First-principles data

crystal, case, theory, remark, initial-state ΔBE(O 1s) vs. the O mean in the defect-free film [eV], "initial-state contribution to the O 1s binding energy shift, referenced to the same atom with no defect present [eV]"
amorphous oxide with a metal composition of In:Ga:Zn = 1:1:2, "O atom (bonded to 1 In and 2 Zn; 1.70 Å from the defect) at interstitial H (charge +1; as a hydroxyl; nearest metals Zn at 2.2 Å, Zn at 2.5 Å, In at 2.6 Å, In at 2.8 Å and In at 2.8 Å)", r2SCAN, "not checked against measurements; a learned potential made the glass; without the cell's charged background, about 0.2 eV higher per unit of positive charge; with the core hole its sign may differ", 0.03, 0.68